r2SCAN+SOC gives a neutral N interstitial in Nb7Ir6 [R-3m] (52-atom cell, Ir-rich) (remark: doubtful: it includes the strain energy of another functional's geometry) a formation energy of -0.7 eV.